gallium phosphide (GaP) | GW (G0W0@PBE) | calculated minimum direct band gap 2.767 eV; vs experimental value: smallest direct gap 2.74 eV